Computed values

formula & space group & functional & cell volume per atom [A^3/atom] \\
\hline
ScCu5S & P4/mmm & HSE06 & 14.9 \\
HfTaNb2C2 & P3m1 & PBEsol & 14.2 \\